First-principles data

Ga4PN2As (space group Amm2) by MACE-MPA-0 (machine-learned potential) -> energy relative to the composition-weighted average of Ga4P3As and Ga4N3As in their Amm2 forms 75.55 meV atom⁻¹